Simulation summary

* AuScSTe (space group R3m): PBE+D3(BJ) ρ_calc 6.424 g cm⁻³, avg. NN distance rNN 2.511 angstrom, lattice parameter a 4.252 angstrom, mean radius of the first coordination shell around the scandium site 2.381 angstrom
* Pb2Si3CGe4 (space group R3m, No. 160): GGA-PBEsol ρ_calc 5.951 g cm⁻³, avg. NN distance rNN 2.327 angstrom, lattice parameter a 3.927 angstrom, c-axis length 50.21 angstrom, avg. NN distance at the Pb site (4 neighbors) 2.651 angstrom